Relaxed structures from a DFT study of these cases:
- dimethylbis(methylcyclopentadienyl)hafnium adsorbed on a full inhibitor layer of (dimethylamino)trimethylsilane (bound by SiMe3(NMe2) → SiC5H14N* + ½ H2; 1.9 per nm²) on bare Ru(0001)
- the reaction [C5H14NSi]* + Hf(MeCp)2Me2 → Me* + [C5H14NSi]Hf(MeCp)2Me* (Hf(MeCp)2Me2 = dimethylbis(methylcyclopentadienyl)hafnium) at a full inhibitor layer of (dimethylamino)trimethylsilane (bound by SiMe3(NMe2) → SiC5H14N* + ½ H2; 1.9 per nm²) on bare Ru(0001)
- the reaction Hf(MeCp)2Me2 → C14H19Hf* + H* (by C-H scission; Hf(MeCp)2Me2 = dimethylbis(methylcyclopentadienyl)hafnium) at a full inhibitor layer of (dimethylamino)trimethylsilane (bound by SiMe3(NMe2) → SiC5H14N* + ½ H2; 1.9 per nm²) on bare Ru(0001)
- dimethylbis(methylcyclopentadienyl)hafnium adsorbed on a full inhibitor layer of (dimethylamino)trimethylsilane (bound by SiMe3(NMe2) → SiC5H14N* + ½ H2; 1.9 per nm²), less one molecule per cell, on bare Ru(0001)
- the reaction Hf(MeCp)2Me2 → C14H19Hf* + H* (by C-H scission; Hf(MeCp)2Me2 = dimethylbis(methylcyclopentadienyl)hafnium) at a full inhibitor layer of (dimethylamino)trimethylsilane (bound by SiMe3(NMe2) → SiC5H14N* + ½ H2; 1.9 per nm²), less one molecule per cell, on bare Ru(0001)
- the reaction [C5H14NSi]* + Hf(MeCp)2Me2 → Me* + [C5H14NSi]Hf(MeCp)2Me* (Hf(MeCp)2Me2 = dimethylbis(methylcyclopentadienyl)hafnium) at a full inhibitor layer of (dimethylamino)trimethylsilane (bound by SiMe3(NMe2) → SiC5H14N* + ½ H2; 1.9 per nm²), less one molecule per cell, on bare Ru(0001)

They can include metastable forms and reference structures, such as a clean host or a free molecule. Learned potentials proposed many of the starting structures, and made any amorphous part.

A slab (C29H62HfN3Ru100Si3), relaxed in r2SCAN+rVV10 with the first 50 atoms held:
198
Lattice="13.485 0 0 -6.7425 11.6784 0 0 0 30" pbc="T T F"
Ru 0 1.557 6
Ru 2.697 1.557 6
Ru 5.394 1.557 6
Ru 8.091 1.557 6
Ru 10.788 1.557 6
Ru -1.349 3.893 6
Ru 1.348 3.893 6
Ru 4.045 3.893 6
Ru 6.742 3.893 6
Ru 9.439 3.893 6
Ru -2.697 6.229 6
Ru 0 6.229 6
Ru 2.697 6.229 6
Ru 5.394 6.229 6
Ru 8.091 6.229 6
Ru -4.046 8.564 6
Ru -1.349 8.564 6
Ru 1.348 8.564 6
Ru 4.045 8.564 6
Ru 6.742 8.564 6
Ru -5.394 10.9 6
Ru -2.697 10.9 6
Ru 0 10.9 6
Ru 2.697 10.9 6
Ru 5.394 10.9 6
Ru 1.348 0.779 8.126
Ru 4.045 0.779 8.126
Ru 6.742 0.779 8.126
Ru 9.439 0.779 8.126
Ru 12.136 0.779 8.126
Ru 0 3.114 8.126
Ru 2.697 3.114 8.126
Ru 5.394 3.114 8.126
Ru 8.091 3.114 8.126
Ru 10.788 3.114 8.126
Ru -1.349 5.45 8.126
Ru 1.348 5.45 8.126
Ru 4.045 5.45 8.126
Ru 6.742 5.45 8.126
Ru 9.439 5.45 8.126
Ru -2.697 7.786 8.126
Ru 0 7.786 8.126
Ru 2.697 7.786 8.126
Ru 5.394 7.786 8.126
Ru 8.091 7.786 8.126
Ru -4.046 10.121 8.126
Ru -1.349 10.121 8.126
Ru 1.348 10.121 8.126
Ru 4.045 10.121 8.126
Ru 6.742 10.121 8.126
Ru 0.002 1.568 10.248
Ru 2.695 1.564 10.248
Ru 4.052 3.901 10.248
Ru 0.003 6.22 10.248
Ru 8.079 6.226 10.249
Ru -1.342 8.561 10.248
Ru 4.036 8.567 10.246
Ru 6.738 8.561 10.25
Ru 0.01 10.891 10.249
Ru 5.398 1.564 10.253
Ru 8.09 1.562 10.252
Ru 10.784 1.554 10.252
Ru -1.335 3.89 10.257
Ru 1.344 3.888 10.26
Ru 6.74 3.905 10.257
Ru 9.444 3.892 10.251
Ru -2.694 6.222 10.256
Ru 2.696 6.227 10.258
Ru 5.399 6.226 10.26
Ru -4.057 8.556 10.252
Ru 1.346 8.571 10.259
Ru -5.396 10.913 10.251
Ru -2.684 10.894 10.252
Ru 2.688 10.891 10.256
Ru 5.386 10.901 10.255
Ru 1.347 0.744 12.328
Ru 4.064 0.799 12.278
Ru 6.735 0.819 12.278
Ru 9.461 0.796 12.293
Ru 12.106 0.754 12.278
Ru 2.733 3.129 12.308
Ru 5.4 3.094 12.29
Ru 8.1 3.086 12.294
Ru 10.764 3.123 12.292
Ru 9.48 5.435 12.279
Ru -1.366 5.456 12.291
Ru 1.371 5.468 12.293
Ru 4.017 5.462 12.292
Ru 0.002 7.747 12.308
Ru -2.682 7.76 12.282
Ru 2.703 7.756 12.289
Ru 5.363 7.803 12.307
Ru 8.122 7.797 12.333
Ru -4.046 10.122 12.277
Ru -1.372 10.139 12.331
Ru 4.063 10.131 12.288
Ru 6.717 10.124 12.282
Ru -0.004 3.1 12.397
Ru 6.755 5.451 12.395
Ru 1.344 10.132 12.395
C 1.328 0.293 14.421
C 8.5 7.98 14.434
C -1.72 10.39 14.427
H 3.057 3.513 14.473
H 0.17 7.29 14.537
H 4.86 7.882 14.489
H 9.202 0.345 14.647
N -0.054 2.982 14.687
H 11.311 3.043 14.717
H 7.897 3.58 14.686
N 6.873 5.439 14.679
H -4.008 7.567 14.73
N 1.316 10.238 14.682
H -6.259 11.332 14.724
H -1.861 11.443 14.718
H 12.005 1.406 14.796
H 8.954 5.006 14.801
H -5.003 9.03 14.768
H -2.612 9.839 14.766
H -4.494 11.464 14.752
H 7.452 0.596 14.856
H 5.548 3.813 14.873
H 0.983 4.824 14.874
H -0.784 4.946 14.924
H 4.762 5.402 14.904
H 2.36 8.397 14.856
H 3.376 9.851 14.897
C -1.351 2.441 15.136
C 7.993 4.587 15.124
C 1.55 11.625 15.128
C 0.073 4.344 15.246
C 5.641 4.844 15.236
C 2.422 9.424 15.226
Si 1.264 1.895 15.328
C 2.858 2.865 15.348
Si 7.147 7.117 15.339
Si -0.289 9.67 15.334
H 3.705 2.178 15.426
C -0.258 7.806 15.415
C 5.51 8.009 15.374
H -1.279 7.432 15.529
H 5.68 9.084 15.488
H 12.059 2.465 16.231
H 2.876 3.535 16.215
H 7.99 4.48 16.214
H 4.916 7.665 16.229
H 1.708 11.659 16.213
H 0.095 4.325 16.345
H 5.673 4.821 16.336
H 0.331 7.475 16.278
H 2.411 9.419 16.327
H 9.685 2.199 16.51
H -2.888 5.154 16.916
C 0.879 1.574 17.145
C -0.363 10.243 17.134
C 7.623 6.931 17.155
H -0.661 11.291 17.209
H 0.032 0.901 17.293
H 8.641 6.562 17.292
H 11.193 0.559 17.38
C 9.215 2.586 17.401
H 1.757 1.085 17.58
H 7.423 1.27 17.618
H 7.573 7.929 17.604
H -1.129 9.655 17.648
H 0.7 2.482 17.728
H -1.747 4.077 17.706
H 6.951 6.283 17.725
H 0.574 10.113 17.683
C 10.797 4.608 17.844
H 3.286 11.013 17.85
C 8.01 2.104 17.972
C 10.726 0.081 18.247
C 9.661 3.693 18.162
H -2.542 5.339 18.64
H 4.767 11.203 18.778
C 7.708 2.91 19.09
C 8.735 3.867 19.224
H -1.22 2.725 19.265
H 1.857 9.583 19.379
Hf 9.779 1.575 19.63
H 6.855 2.793 19.741
H 3.561 9.451 19.825
H 8.806 4.628 19.988
C 11.693 2.594 20.191
C 2.565 9.681 20.203
H 7.159 0.009 20.432
H -1.892 3.587 20.642
C 2.508 11.037 20.821
C 8.119 0.208 20.889
H 12.308 1.99 20.864
H 2.306 8.922 20.947
H 4.553 11.292 21.648
C 3.544 11.665 21.551
C 8.447 1.326 21.703
H 7.788 2.14 21.963
C 9.789 1.186 22.108
H 10.35 1.889 22.703

A slab (C29H62HfN3Ru100Si3), relaxed in r2SCAN+rVV10 with the first 50 atoms held:
198
Lattice="13.485 0 0 -6.7425 11.6784 0 0 0 30" pbc="T T F"
Ru 0 1.557 6
Ru 2.697 1.557 6
Ru 5.394 1.557 6
Ru 8.091 1.557 6
Ru 10.788 1.557 6
Ru -1.349 3.893 6
Ru 1.348 3.893 6
Ru 4.045 3.893 6
Ru 6.742 3.893 6
Ru 9.439 3.893 6
Ru -2.697 6.229 6
Ru 0 6.229 6
Ru 2.697 6.229 6
Ru 5.394 6.229 6
Ru 8.091 6.229 6
Ru -4.046 8.564 6
Ru -1.349 8.564 6
Ru 1.348 8.564 6
Ru 4.045 8.564 6
Ru 6.742 8.564 6
Ru -5.394 10.9 6
Ru -2.697 10.9 6
Ru 0 10.9 6
Ru 2.697 10.9 6
Ru 5.394 10.9 6
Ru 1.348 0.779 8.126
Ru 4.045 0.779 8.126
Ru 6.742 0.779 8.126
Ru 9.439 0.779 8.126
Ru 12.136 0.779 8.126
Ru 0 3.114 8.126
Ru 2.697 3.114 8.126
Ru 5.394 3.114 8.126
Ru 8.091 3.114 8.126
Ru 10.788 3.114 8.126
Ru -1.349 5.45 8.126
Ru 1.348 5.45 8.126
Ru 4.045 5.45 8.126
Ru 6.742 5.45 8.126
Ru 9.439 5.45 8.126
Ru -2.697 7.786 8.126
Ru 0 7.786 8.126
Ru 2.697 7.786 8.126
Ru 5.394 7.786 8.126
Ru 8.091 7.786 8.126
Ru -4.046 10.121 8.126
Ru -1.349 10.121 8.126
Ru 1.348 10.121 8.126
Ru 4.045 10.121 8.126
Ru 6.742 10.121 8.126
Ru 5.395 1.572 10.25
Ru 8.096 1.557 10.248
Ru 4.045 3.894 10.247
Ru 6.731 3.894 10.246
Ru 0.003 6.226 10.242
Ru 8.087 6.227 10.233
Ru 6.742 8.548 10.245
Ru -4.046 8.562 10.234
Ru -1.349 8.561 10.225
Ru 4.042 8.567 10.25
Ru -5.381 10.912 10.243
Ru -2.688 10.894 10.207
Ru 0 1.565 10.262
Ru 2.683 1.559 10.26
Ru 10.785 1.555 10.252
Ru -1.341 3.889 10.253
Ru 1.339 3.893 10.257
Ru 9.441 3.897 10.26
Ru -2.712 6.229 10.264
Ru 2.691 6.228 10.255
Ru 5.407 6.234 10.258
Ru 1.343 8.572 10.258
Ru 0.013 10.888 10.25
Ru 2.683 10.887 10.267
Ru 5.381 10.907 10.251
Ru 4.048 0.76 12.289
Ru 6.716 0.79 12.299
Ru 9.465 0.785 12.293
Ru 12.099 0.753 12.282
Ru 2.717 3.136 12.301
Ru 5.357 3.119 12.279
Ru 8.105 3.08 12.289
Ru 10.757 3.12 12.285
Ru -1.375 5.482 12.289
Ru 1.361 5.486 12.287
Ru 4.025 5.463 12.282
Ru 9.477 5.468 12.294
Ru -2.659 7.77 12.302
Ru -0.027 7.765 12.281
Ru 2.7 7.763 12.295
Ru 5.338 7.784 12.315
Ru -4.097 10.063 12.317
Ru 4.055 10.12 12.294
Ru 6.744 10.113 12.3
Ru -1.367 10.159 12.32
Ru 1.347 0.805 12.374
Ru -0.028 3.136 12.4
Ru 6.754 5.391 12.379
Ru 1.361 10.089 12.411
Ru 8.068 7.779 12.521
C -5.283 9.375 13.825
C -1.226 11.511 14.01
H 7.15 9.853 14.081
H 6.302 0.679 14.161
H 4.597 0.296 14.441
C 1.366 0.744 14.523
H 2.961 3.855 14.517
H 11.136 3.034 14.61
H 7.761 3.281 14.6
N 6.893 5.215 14.572
N -0.235 3.214 14.694
H 8.929 4.631 14.675
Si 7.378 6.994 14.654
N 1.267 10.106 14.748
H 0.554 0.072 14.825
H 2.298 0.261 14.845
H 12.005 1.491 14.801
H -1.18 5.106 14.775
H -4.835 9.44 14.821
H 8.526 0.488 14.889
H 5.42 3.757 14.89
H 0.59 5.157 14.892
H 4.811 5.421 14.884
H 4.971 7.813 14.86
H -1.122 7.923 14.86
H 1.239 7.99 14.949
H 3.151 11.044 14.889
C 7.942 4.297 15.012
H 2.845 8.728 14.985
C 11.998 2.546 15.098
C -0.298 4.599 15.197
C 5.642 4.788 15.201
Si -0.469 10.328 15.243
C 1.807 8.847 15.311
C 2.131 11.195 15.257
Si 1.163 2.312 15.43
C 2.663 3.411 15.481
C 5.876 7.804 15.481
C -1.307 8.702 15.605
H -2.388 8.875 15.606
H -3.822 6.695 15.718
H 6.102 8.844 15.727
H 3.506 2.806 15.83
C 8.672 7.015 16.046
H 7.948 4.209 16.106
H 11.847 2.609 16.183
H 2.532 4.241 16.181
H -0.388 4.619 16.294
H 5.725 4.811 16.298
H 5.633 7.283 16.414
H 8.766 8.03 16.441
H 1.788 8.868 16.412
H 2.149 11.205 16.355
H -1.022 8.333 16.597
H 6.637 0.59 16.776
H 8.354 6.375 16.876
C -0.467 11.244 16.89
H 10.376 4.493 16.962
C 0.739 1.989 17.237
H 8.763 2.145 17.157
H -1.497 11.295 17.257
H -0.034 1.23 17.363
H 1.643 1.614 17.727
H 0.133 10.751 17.661
H 0.429 2.883 17.786
H 10.375 0.196 18.029
C 10.454 4.403 18.048
C 8.506 2.672 18.065
H 11.302 1.677 18.179
H -2.122 3.836 18.266
H -2.899 5.406 18.455
C 9.232 3.759 18.616
H 6.653 1.636 18.742
C 10.819 0.884 18.757
H 2.058 9.981 18.809
C 7.403 2.393 18.906
H 11.611 0.332 19.276
H 3.697 9.837 19.444
C 2.643 9.858 19.722
C 8.574 4.136 19.81
C 7.45 3.3 19.994
H 2.389 8.882 20.147
Hf 9.384 1.765 20.238
H 0.218 11.411 20.33
H 8.895 4.927 20.471
H -2.102 3.712 20.715
C 2.356 10.94 20.709
H 6.741 3.357 20.806
C 1.113 11.587 20.908
C 10.901 2.973 21.365
C 3.248 11.446 21.685
H 11.685 2.318 21.761
H 4.292 11.181 21.772
C 7.976 0.786 22.019
H 10.489 3.525 22.217
H 7.192 1.404 22.429
C 9.299 0.688 22.502
H 9.719 1.247 23.323

A slab (C15H42N3Ru100Si3), relaxed in r2SCAN+rVV10 with the first 50 atoms held:
163
Lattice="13.485 0 0 -6.7425 11.6784 0 0 0 25" pbc="T T F"
Ru 0 1.557 6
Ru 2.697 1.557 6
Ru 5.394 1.557 6
Ru 8.091 1.557 6
Ru 10.788 1.557 6
Ru -1.349 3.893 6
Ru 1.348 3.893 6
Ru 4.045 3.893 6
Ru 6.742 3.893 6
Ru 9.439 3.893 6
Ru -2.697 6.229 6
Ru 0 6.229 6
Ru 2.697 6.229 6
Ru 5.394 6.229 6
Ru 8.091 6.229 6
Ru -4.046 8.564 6
Ru -1.349 8.564 6
Ru 1.348 8.564 6
Ru 4.045 8.564 6
Ru 6.742 8.564 6
Ru -5.394 10.9 6
Ru -2.697 10.9 6
Ru 0 10.9 6
Ru 2.697 10.9 6
Ru 5.394 10.9 6
Ru 1.348 0.779 8.126
Ru 4.045 0.779 8.126
Ru 6.742 0.779 8.126
Ru 9.439 0.779 8.126
Ru 12.136 0.779 8.126
Ru 0 3.114 8.126
Ru 2.697 3.114 8.126
Ru 5.394 3.114 8.126
Ru 8.091 3.114 8.126
Ru 10.788 3.114 8.126
Ru -1.349 5.45 8.126
Ru 1.348 5.45 8.126
Ru 4.045 5.45 8.126
Ru 6.742 5.45 8.126
Ru 9.439 5.45 8.126
Ru -2.697 7.786 8.126
Ru 0 7.786 8.126
Ru 2.697 7.786 8.126
Ru 5.394 7.786 8.126
Ru 8.091 7.786 8.126
Ru -4.046 10.121 8.126
Ru -1.349 10.121 8.126
Ru 1.348 10.121 8.126
Ru 4.045 10.121 8.126
Ru 6.742 10.121 8.126
Ru 5.394 1.572 10.249
Ru 8.096 1.556 10.247
Ru 4.044 3.895 10.247
Ru 6.731 3.894 10.246
Ru 0.003 6.227 10.241
Ru 8.086 6.226 10.232
Ru 6.743 8.548 10.243
Ru -4.047 8.562 10.234
Ru -1.349 8.563 10.226
Ru 4.042 8.567 10.249
Ru -5.381 10.912 10.243
Ru -2.688 10.895 10.208
Ru 5.382 10.905 10.249
Ru 0.001 1.565 10.263
Ru 2.684 1.558 10.26
Ru 10.784 1.555 10.253
Ru -1.342 3.89 10.252
Ru 1.339 3.893 10.258
Ru 9.44 3.897 10.261
Ru -2.711 6.23 10.262
Ru 2.691 6.228 10.256
Ru 5.408 6.232 10.259
Ru 1.343 8.572 10.258
Ru 0.013 10.888 10.25
Ru 2.683 10.887 10.268
Ru 4.045 0.759 12.289
Ru 6.713 0.789 12.298
Ru 9.464 0.784 12.294
Ru 12.098 0.756 12.281
Ru 2.716 3.135 12.302
Ru 5.353 3.117 12.278
Ru 8.105 3.081 12.288
Ru 10.758 3.12 12.287
Ru -1.377 5.485 12.287
Ru 1.364 5.487 12.287
Ru 4.024 5.463 12.283
Ru 9.475 5.468 12.293
Ru -2.658 7.771 12.3
Ru -0.026 7.766 12.28
Ru 2.702 7.765 12.294
Ru 5.338 7.785 12.313
Ru -4.097 10.063 12.319
Ru 4.059 10.121 12.294
Ru 6.745 10.108 12.299
Ru -1.366 10.162 12.322
Ru 1.337 0.806 12.376
Ru -0.032 3.139 12.399
Ru 6.756 5.385 12.386
Ru 1.361 10.089 12.411
Ru 8.07 7.776 12.514
C -5.279 9.368 13.823
C -1.216 11.513 14.02
H 7.153 9.843 14.077
H 6.305 0.686 14.164
H 4.604 0.295 14.448
C 1.275 0.741 14.527
H 2.951 3.793 14.547
H 7.65 3.203 14.597
H 11.122 3.198 14.577
N 6.882 5.177 14.583
Si 7.431 6.939 14.647
N -0.246 3.271 14.697
H 8.885 4.491 14.706
H -1.086 5.214 14.74
N 1.278 10.105 14.746
H 0.43 0.096 14.798
H -4.841 9.422 14.825
H 2.18 0.22 14.869
H 8.552 0.483 14.889
H 11.903 1.626 14.877
H 5.341 3.787 14.881
H 0.685 5.171 14.852
H 4.806 5.475 14.86
H -1.111 7.943 14.852
H 5.072 7.853 14.927
H 1.233 7.989 14.944
H 3.169 11.031 14.874
C 7.881 4.201 15.023
H 2.846 8.713 14.969
C -1.538 2.692 15.113
C -0.231 4.667 15.17
C 5.604 4.807 15.191
C 1.81 8.841 15.304
Si -0.453 10.342 15.261
C 2.153 11.187 15.251
Si 1.107 2.309 15.441
C 2.644 3.353 15.509
C 5.986 7.791 15.532
H -3.735 6.525 15.567
C -1.3 8.717 15.602
H -2.38 8.894 15.593
H 6.264 8.815 15.794
H 3.468 2.718 15.851
C 8.803 6.902 15.958
H 7.871 4.096 16.118
H 11.776 2.836 16.189
H 2.542 4.183 16.215
H -0.318 4.717 16.266
H 5.668 4.832 16.29
H -4.505 7.911 16.335
H 2.179 11.195 16.349
H 1.798 8.861 16.404
H 5.739 7.263 16.459
H -1.027 8.338 16.593
H 6.692 0.574 16.849
H 8.505 6.287 16.813
C -0.439 11.233 16.919
C 0.634 1.999 17.239
H -0.182 1.282 17.342
H -1.47 11.298 17.279
H 1.503 1.573 17.749
H 0.136 10.702 17.683
H 0.36 2.908 17.781

A slab (C29H62HfN3Ru100Si3), relaxed in r2SCAN+rVV10 with the first 50 atoms held:
198
Lattice="13.485 0 0 -6.7425 11.6784 0 0 0 30" pbc="T T F"
Ru 0 1.557 6
Ru 2.697 1.557 6
Ru 5.394 1.557 6
Ru 8.091 1.557 6
Ru 10.788 1.557 6
Ru -1.349 3.893 6
Ru 1.348 3.893 6
Ru 4.045 3.893 6
Ru 6.742 3.893 6
Ru 9.439 3.893 6
Ru -2.697 6.229 6
Ru 0 6.229 6
Ru 2.697 6.229 6
Ru 5.394 6.229 6
Ru 8.091 6.229 6
Ru -4.046 8.564 6
Ru -1.349 8.564 6
Ru 1.348 8.564 6
Ru 4.045 8.564 6
Ru 6.742 8.564 6
Ru -5.394 10.9 6
Ru -2.697 10.9 6
Ru 0 10.9 6
Ru 2.697 10.9 6
Ru 5.394 10.9 6
Ru 1.348 0.779 8.126
Ru 4.045 0.779 8.126
Ru 6.742 0.779 8.126
Ru 9.439 0.779 8.126
Ru 12.136 0.779 8.126
Ru 0 3.114 8.126
Ru 2.697 3.114 8.126
Ru 5.394 3.114 8.126
Ru 8.091 3.114 8.126
Ru 10.788 3.114 8.126
Ru -1.349 5.45 8.126
Ru 1.348 5.45 8.126
Ru 4.045 5.45 8.126
Ru 6.742 5.45 8.126
Ru 9.439 5.45 8.126
Ru -2.697 7.786 8.126
Ru 0 7.786 8.126
Ru 2.697 7.786 8.126
Ru 5.394 7.786 8.126
Ru 8.091 7.786 8.126
Ru -4.046 10.121 8.126
Ru -1.349 10.121 8.126
Ru 1.348 10.121 8.126
Ru 4.045 10.121 8.126
Ru 6.742 10.121 8.126
Ru 5.398 1.554 10.245
Ru 10.786 1.565 10.244
Ru 4.044 3.89 10.249
Ru 6.737 3.887 10.25
Ru -2.703 6.241 10.249
Ru 0.003 6.226 10.245
Ru 5.395 6.228 10.247
Ru 8.093 6.236 10.246
Ru -1.351 8.566 10.247
Ru 4.045 8.556 10.244
Ru 2.696 10.895 10.243
Ru -0.01 1.57 10.255
Ru 2.702 1.566 10.257
Ru 8.085 1.561 10.253
Ru -1.338 3.892 10.257
Ru 1.345 3.885 10.262
Ru 9.434 3.893 10.251
Ru 2.697 6.222 10.256
Ru -4.055 8.564 10.259
Ru 1.345 8.569 10.259
Ru 6.751 8.562 10.272
Ru -5.386 10.896 10.253
Ru -2.689 10.882 10.258
Ru 0.005 10.884 10.262
Ru 5.393 10.915 10.262
Ru 12.178 0.742 12.333
Ru 1.401 0.797 12.274
Ru 4.039 0.787 12.286
Ru 6.749 0.808 12.283
Ru 9.443 0.802 12.28
Ru 2.733 3.124 12.304
Ru 5.387 3.1 12.305
Ru 8.08 3.103 12.296
Ru 10.757 3.122 12.287
Ru 4.037 5.448 12.306
Ru 6.726 5.418 12.287
Ru 9.452 5.423 12.27
Ru -1.34 5.471 12.269
Ru 1.368 5.458 12.297
Ru 2.702 7.738 12.289
Ru 0.018 7.76 12.294
Ru 5.36 7.773 12.284
Ru -4.043 10.146 12.299
Ru 4.065 10.088 12.265
Ru 6.73 10.142 12.305
Ru -0.02 3.127 12.41
Ru -2.716 7.769 12.353
Ru 8.043 7.759 12.403
Ru -1.311 10.142 12.368
Ru 1.411 10.133 12.39
C 12.845 0.125 14.297
H 6.88 10.996 14.331
H 9.646 0.398 14.442
H 6.841 5.529 14.418
H -2.182 4.267 14.539
C -2.742 7.458 14.478
C -1.155 10.501 14.493
H 11.047 2.501 14.598
H 3.843 9.862 14.605
H 2.474 1.093 14.687
N -0.403 3.124 14.699
H 8.615 5.46 14.684
H 0.367 7.321 14.733
N 7.788 7.427 14.676
N 1.77 10.291 14.671
H -1.133 11.583 14.702
H -2.538 6.415 14.76
H 5.682 7.55 14.762
H -1.875 8.026 14.81
H 2.809 8.443 14.805
H -4.356 10.473 14.752
H 5.232 11.389 14.82
H 7.931 0.652 14.881
H -2.114 10.16 14.886
C 8.796 0.008 15.044
C -1.834 3.331 14.997
H -0.088 5.181 14.985
C 7.698 5.989 14.962
H 6.517 9.095 15
H 1.384 4.213 15.062
C 2.927 9.489 15.094
C 6.559 8.033 15.224
Si 0.078 1.494 15.337
H 5.798 2.052 15.288
C 0.331 4.235 15.339
Si -4.18 8.049 15.448
Si 0.224 9.749 15.448
C 1.924 1.474 15.555
H 7.847 3.355 15.618
H 4.975 4.561 15.574
C 0.343 7.895 15.669
C -4.384 9.885 15.68
H 2.331 2.464 15.765
H 7.497 5.807 16.024
H 9.106 0.08 16.096
C 5.224 2.423 16.125
H 11.461 3.397 16.077
H 1.259 7.653 16.216
H 3.085 9.556 16.183
H -5.336 10.1 16.174
C 4.791 3.758 16.277
H -0.497 7.533 16.266
H 6.497 7.88 16.311
H -3.593 10.267 16.33
H 2.167 0.836 16.407
H 0.229 4.2 16.435
H 8.709 2.252 16.685
C 8.126 3.179 16.662
H 11.723 1.263 17.04
H 8.825 3.976 16.957
C -0.673 1.347 17.062
C 4.778 1.692 17.247
H 9.53 6.272 17.213
C -4.093 7.356 17.198
C 0.263 10.407 17.217
H 0.247 11.498 17.262
H 4.923 0.637 17.414
H 13.2 0.433 17.523
C 4.038 3.861 17.473
H 2.295 5.086 17.477
H -0.407 2.179 17.721
H 3.798 5.986 17.661
H 6.082 6.041 17.673
H -3.223 7.801 17.691
H -0.623 10.042 17.748
H 8.515 7.594 17.806
H 1.136 10.056 17.776
C 3.287 5.063 17.938
C 4.05 2.584 18.083
Hf 6.439 3.253 18.163
C 6.404 5.469 18.549
H 10.236 3.112 18.721
H 8.583 0.958 18.781
H 7.399 5.826 18.838
H 3.551 2.325 19.006
H 3.149 5.06 19.02
C 7.983 1.638 19.368
H 9.652 4.627 19.42
H 5.724 5.736 19.366
C 9.73 3.549 19.583
H 6.091 0.507 19.652
C 6.668 1.403 19.821
C 8.39 2.926 19.796
C 6.243 2.555 20.528
H 10.369 3.394 20.457
C 7.31 3.485 20.517
H 5.284 2.695 21.004
H 7.3 4.465 20.967
